Calculated properties

Task: estimate the PBEsol+DMFT result for Y$_2$PdMn$_3$Sn$_4$ in P$\bar{4}$m2 (cell parameters taken from Y$_2$PdMn$_3$Ga$_4$).
Answer: long-time d-shell moment in the paramagnet (maximum over sites) 3.204 μB and maximum instantaneous local moment of a d shell 3.407 μB

Task: estimate the PBEsol+DMFT result for YMn2Sn2 in #139 (remark: not the ground state).
Answer: long-time d-shell moment in the paramagnet (maximum over sites) 3.560 μB and maximum instantaneous local moment of a d shell 3.696 μB

Task: estimate the PBEsol+DMFT result for NbSn$_3$S$_3$Se$_5$ in Pm.
Answer: long-time d-shell moment in the paramagnet (maximum over sites) 0.151 μB, maximum instantaneous local moment of a d shell 1.663 μB and effective mass enhancement 1.099

Task: estimate the PBEsol+DMFT result for CoPd$_2$Zn in P4mm ((001)-plane biaxial strain: +0.75%).
Answer: long-time d-shell moment in the paramagnet (maximum over sites) 1.530 μB, maximum instantaneous local moment of a d shell 1.797 μB and effective mass enhancement 6.259

Q: What does PBEsol+DMFT give for MnAl$_5$ in P$\bar{6}$2m?
A: The long-time d-shell moment in the paramagnet (maximum over sites) is 0.328 μB, the maximum instantaneous local moment of a d shell is 2.016 μB and the effective mass enhancement is 1.358.

Task: estimate the PBEsol+DMFT result for Cu$_9$Se$_8$ in Fm$\bar{3}$m.
Answer: long-time d-shell moment in the paramagnet (maximum over sites) 0.019 μB, maximum instantaneous local moment of a d shell 0.437 μB and effective mass enhancement 1.012

Task: estimate the PBEsol+DMFT result for La$_4$RuAu$_3$ in Pmm2.
Answer: long-time d-shell moment in the paramagnet (maximum over sites) 0.100 μB, maximum instantaneous local moment of a d shell 1.478 μB and effective mass enhancement 1.029

Task: estimate the PBEsol+DMFT result for HfVS$_3$Se in Pm.
Answer: long-time d-shell moment in the paramagnet (maximum over sites) 0.950 μB, maximum instantaneous local moment of a d shell 1.933 μB and effective mass enhancement 1.810

Task: estimate the PBEsol+DMFT result for Mo$_2$Ag$_2$NiAl$_3$ in P4mm.
Answer: long-time d-shell moment in the paramagnet (maximum over sites) 0.618 μB, maximum instantaneous local moment of a d shell 1.901 μB and effective mass enhancement 1.503

Task: estimate the PBEsol+DMFT result for CrCdO$_6$I in P312.
Answer: long-time d-shell moment in the paramagnet (maximum over sites) 2.907 μB and maximum instantaneous local moment of a d shell 3.062 μB

Q: What does PBEsol+DMFT give for TiCo5 in F-43m?
A: The long-time d-shell moment in the paramagnet (maximum over sites) is 1.381 μB, the maximum instantaneous local moment of a d shell is 1.780 μB and the effective mass enhancement is 2.756.

Task: estimate the PBEsol+DMFT result for FePt3Cu2 in P4/mmm.
Answer: long-time d-shell moment in the paramagnet (maximum over sites) 2.941 μB and maximum instantaneous local moment of a d shell 3.077 μB

Q: What does PBEsol+DMFT give for NbCo2Pb in Fm-3m (on the lattice of NbCo2Sn)?
A: The long-time d-shell moment in the paramagnet (maximum over sites) is 0.536 μB, the maximum instantaneous local moment of a d shell is 1.699 μB and the effective mass enhancement is 1.819.

Q: What does PBEsol+DMFT give for AlB2-type NbB$_2$ in P6/mmm (+2.25% shear, axes [1$\bar{1}$00] and [11$\bar{2}$0])?
A: The long-time d-shell moment in the paramagnet (maximum over sites) is 0.083 μB, the maximum instantaneous local moment of a d shell is 1.678 μB and the effective mass enhancement is 1.061.

Q: What does PBEsol+DMFT give for HfV$_2$C$_2$ in R$\bar{3}$m?
A: The long-time d-shell moment in the paramagnet (maximum over sites) is 0.120 μB, the maximum instantaneous local moment of a d shell is 1.750 μB and the effective mass enhancement is 1.187.

Q: What does PBEsol+DMFT give for Y$_2$Ir$_2$Co in Immm (under 10 GPa)?
A: The long-time d-shell moment in the paramagnet (maximum over sites) is 0.870 μB, the maximum instantaneous local moment of a d shell is 1.616 μB and the effective mass enhancement is 2.006.

Q: What does PBEsol+DMFT give for TiFePb in Cmcm?
A: The long-time d-shell moment in the paramagnet (maximum over sites) is 0.705 μB, the maximum instantaneous local moment of a d shell is 1.878 μB and the effective mass enhancement is 1.717.

Task: estimate the PBEsol+DMFT result for HfNbPtS$_6$ in P3m1 ((0001)-plane biaxial strain: -3%).
Answer: long-time d-shell moment in the paramagnet (maximum over sites) 0.174 μB, maximum instantaneous local moment of a d shell 1.677 μB and effective mass enhancement 1.125

Q: What does PBEsol+DMFT give for Pt$_2$PdTeSe$_5$ in Cm?
A: The long-time d-shell moment in the paramagnet (maximum over sites) is 0.045 μB, the maximum instantaneous local moment of a d shell is 0.908 μB and the effective mass enhancement is 1.024.

Task: estimate the PBEsol+DMFT result for Hf$_2$MnFeIr$_2$Al$_2$ in P$\bar{4}$m2.
Answer: long-time d-shell moment in the paramagnet (maximum over sites) 1.296 μB, maximum instantaneous local moment of a d shell 2.162 μB and effective mass enhancement 1.931

Task: estimate the PBEsol+DMFT result for LaPtPd$_2$Ga$_2$ in Cmmm.
Answer: long-time d-shell moment in the paramagnet (maximum over sites) 0.020 μB, maximum instantaneous local moment of a d shell 0.742 μB and effective mass enhancement 1.011

Q: What does PBEsol+DMFT give for B2 CoGa in Pm-3m (at 15 GPa)?
A: The long-time d-shell moment in the paramagnet (maximum over sites) is 0.168 μB, the maximum instantaneous local moment of a d shell is 1.339 μB and the effective mass enhancement is 1.415.

Task: estimate the PBEsol+DMFT result for Fe$_2$WCSn in P4/mmm.
Answer: long-time d-shell moment in the paramagnet (maximum over sites) 1.491 μB, maximum instantaneous local moment of a d shell 2.132 μB and effective mass enhancement 4.030

Task: estimate the PBEsol+DMFT result for FeCo$_4$Ga$_3$ in P4/mmm.
Answer: long-time d-shell moment in the paramagnet (maximum over sites) 2.524 μB and maximum instantaneous local moment of a d shell 2.747 μB